First-principles data

[r2SCAN] perovskite DyCrO3: ΔH_f = -3.24 eV/atom
[r2SCAN+rVV10] MnCu8 [#139]: G = 56 GPa, Young's modulus E = 149 GPa
[r2SCAN] BaNiSi [#14]: density = 5.22 g/cc, energy relative to competing phases = 15 meV atom⁻¹, atomization energy per atom = 4.31 eV/atom, N(E_F) = 0.47 per eV per atom
[r2SCAN, against HSE06's band edges] Ti2SnO6 [#162], B replacing Ti: donor ionization energy = 2.76 eV, depth of the defect's deepest level from the nearer band edge = 0.71 eV, boron acceptor ionization energy = 0.71 eV
[r2SCAN] Co2AlSn [#225]: atomic volume = 13.2 Å³ per atom
[r2SCAN+rVV10] Ca5Sb2Te2 [#12], neutral Te vacancy: vacancy-induced Δμ_tot = 2 μ_B
[r2SCAN+rVV10] KSn3As3 [#62]: atomic volume = 29.0 Å³ per atom
[HSE06] NaAg7Cr8Hf8S32 [#42]: calculated energy gap = 1.71 eV
[r2SCAN] Y2Zn7Al [#115]: density = 6.18 g/cc, energy relative to competing phases = 4 meV atom⁻¹, atomization energy per atom = 2.60 eV/atom, N(E_F) = 0.42 per eV per atom
[r2SCAN+rVV10] PdSiSe3 [C2/m]: ΔH_f = -0.46 eV/atom
[r2SCAN] KOsO4 [I41/a]: density = 4.78 g/cc, energy relative to competing phases = -32 meV atom⁻¹, atomization energy per atom = 4.76 eV/atom
[r2SCAN+rVV10] AsO2 [#62]: min. optical phonon freq. (Γ point) = -72 cm-1, highest zone-centre phonon wavenumber with the longitudinal-optical (LO) correction = 938 cm-1